DFT results

MoReS4 (P-6m2) / rVV10 / lattice constant a 3.239 Å / lattice constant c 12.20 Å / mass density 6.146 g/cm³ / mean nearest-neighbour (NN) spacing 2.431 Å